Computed values

Compound & Space group & System & Functional & Remark & Result \\
\hline
L12 Ir3Ti & - & relaxed using the r2SCAN functional & DFT-PBEsol & - & ρ₀λ figure of merit in the constant-mean-free-path approximation 7.73 ×10⁻¹⁶ Ω m² \\
Ga2SrH2 & P-3m1 & relaxed using the r2SCAN functional & DFT-r2SCAN & its Fermi surface is small, so slight doping could change this greatly & resistivity–mean free path product for transport along a, constant-λ approximation 167 ×10⁻¹⁶ Ω m²; ρλ along the c axis at constant λ 209 ×10⁻¹⁶ Ω m²; product of bulk resistivity and electron mean free path ρ0λ (constant λ, conductivity averaged over directions) 179 ×10⁻¹⁶ Ω m² \\